diamond cubic Si (Fd-3m), Au on a lattice site complexed with In on a lattice site (Au_Si–In_Si), charge -2, atom: Au with 3 Si at 2.35 Å and 1 In at 2.71 Å, part of the defect / HSE06 ΔSCF on r2SCAN geometries (remark: such values missed their lab check, which had only other elements; the reference defect: the ground state's spin is unsure; one k-point can split like atoms by about 0.3 eV; the frozen core may make Au's shifts too large) / Au 4f core-level binding energy shift relative to substitutional Au on the Si site in charge state -1 -0.72 eV